Computed values

bare W(110) versus 4H-SiC(0001), with one OH on each top Si atom, initial uptake of tetrakis(dimethylamido)hafnium after the inhibitor (dimethylamino)trimethylsilane (100 Pa; a layer with a one-molecule gap in each cell wherever it stays), precursor at 10 Pa by transition-state theory on r²SCAN+rVV10 (no better than guessing on published processes) (remark: this method missed its lab check on sticking probabilities; first steps on ideal surfaces, not a film's selectivity; this approach missed its lab check on selectivity; uptake on W(110) may be too high; uptake on hydroxylated SiC may be too high) → log₁₀ of the uptake selectivity ratio, W(110) over hydroxylated SiC, at 150 °C 0.0, log₁₀ of the uptake selectivity ratio, W(110) over hydroxylated SiC, at 250 °C 0.4, log₁₀ of the uptake selectivity ratio, W(110) over hydroxylated SiC, at 350 °C 2.0